PBEsol run on Ir4Pt (I4/m), (110) surface, 8.6 Å film finished: mean distance to the nearest neighbour = 2.626 Å, distance between the film's outermost nuclei = 7.438 Å, shortest distance between two atoms = 2.600 Å
PBEsol run on trigonal MnSe (manganese monoselenide) (P-3m1, #164), neutral O in an interstitial position (O_{i}), 36-atom supercell, Se-rich conditions finished: defect formation energy = -0.35 eV
MACE-MPA-0 (machine-learned potential) run on Rb2KCrF6 (Fm-3m), (110) surface, 6.3 Å film finished: surface energy = 0.36 J/m2
rVV10 run on orthorhombic FeSbO4 (ferric antimonate) (Cmmm, #65) finished: largest spin moment on one atom = 2.649 μB
PW91 run on Fe2P-type GePt2(10-10) slab, t_film = 5.9 Å (remark: doubtful: it includes the strain energy of another functional's geometry) finished: surface energy = 1.27 J/m2
PBEsol run on orthorhombic Cd4La (Fmmm, #69) finished: volume = 24.7 Å³/atom
PBEsol run on CoPdSi2 (P21), (100) surface, 13.8 Å film finished: density of states within about 0.2 eV of the Fermi level = 0.474 states/eV per atom
PET-OMat-S (machine-learned potential) run on orthorhombic IrNiSi2 (Pmc2_1, #26) finished: bulk modulus = 186 GPa
r2SCAN+rVV10 run on monoclinic ordered Ga0.6Al0.2In0.2As0.2Sb0.8 (Cm, #8) (remark: doubtful: it includes the strain energy of another functional's geometry) finished: energy of mixing from Ga3Al2AsSb4 and Ga3In2AsSb4 in the Cm structure = 0.284 meV/atom
PBE run on orthorhombic ordered Si0.5Ge0.5 (Imm2, #44), neutral vacant Ge site (Va_{Ge}), strained biaxially by -1% in the (001) plane, i.e. {100} in the tetragonal setting, cell of 32 atoms, silicon-rich (remark: doubtful: it includes the strain energy of another functional's geometry) finished: defect formation energy = 2.89 eV
r2SCAN run on Zr2NiPdSn2 (P-4m2) finished: highest zone-centre vibration of the computed cell = 226.0 cm⁻¹, energy of mixing from ZrNiSn and ZrPdSn in the F-43m structure = 10.14 meV/atom
r2SCAN run on B2 CoTi(1 1 0) slab, t_film = 10.5 Å (remark: doubtful: it includes the strain energy of another functional's geometry) finished: surface energy = 2.25 J/m2
r2SCAN run on SnC (P63mc), B substituting for C (site 1 of 2), 1 in 16 finished: lattice constant a = 3.574 Å, lattice constant c = 11.74 Å, mean distance from the doped site to its 4 nearest neighbours = 2.213 Å, change in volume per atom = 0.902 %
HSE06 run on ZrTiS4 (P21/m) finished: calculated band gap = 1.32 eV
PBEsol run on Y2CoAgBi2 (R3m) finished: lattice constant a = 4.645 Å, lattice constant c = 22.68 Å, density = 8.964 g/cm³, mean distance to the nearest neighbour = 2.739 Å, shortest distance between two atoms = 2.588 Å
PBE run on cubic Fe2Ta (Fd-3m, #227), neutral Fe on the Ta site (Fe_{Ta}), periodic cell with 24 atoms finished: density of states within about 0.4 eV of the Fermi level = 1.216 states/eV per atom, spin polarisation near the Fermi level = -13.20 %, largest spin moment on one atom = 2.336 μB